Computed values

[HISS] 3C-carborundum in F-43m, substitutional Cl impurity at the C site, net spin 1 μB at charge +2 and 0 μB at charge +1 (remark: this method missed its lab check): (2+/+) double donor level above the valence band = 2.26 eV, (2+/+) double donor level below the conduction band = 0.49 eV
[r²SCAN] amorphous multicomponent oxide with In, Ga and Zn cations in a mole ratio of 3:1:1, Zn atom (bonded to 4 O; 2.45 Å from the defect) at interstitial H (charge +1; as a hydroxyl; nearest metals Zn at 2.3 Å, Zn at 2.5 Å, In at 2.6 Å, In at 2.8 Å and In at 2.8 Å) (remark: such values missed their lab check; a learned potential made the glass; includes a lasting rearrangement of the glass): ⁶⁷Zn quadrupole coupling constant (C_Q) = 23.7 MHz, asymmetry ηQ of the quadrupole coupling tensor = 0.35
[RPBE//rev-vdW-DF2] atomic Ir adsorbed on Al/Ir-terminated IrAl(110) precovered with 3.9 I per nm², 1.02 nm² cell (remark: the same calculation in rev-vdW-DF2 missed its lab check on clean surfaces): formation energy relative to Ir(s) = 1.34 eV, change in adsorbate binding energy from the clean surface (positive = weakened, negative = strengthened) = -0.19 eV
[r2SCAN+rVV10] Al(NMe2)3 adsorbed on bare monoclinic ZrO2(-111), coverage 0.75 per nm², intact: shortest N(adsorbate)-Zr(surface) bond length = 2.35 angstrom, shortest Al(adsorbate)-O(surface) bond length = 1.77 angstrom, largest change in Al-N bond length on adsorption = 0.170 angstrom, largest change in C-N bond length on adsorption = 0.034 angstrom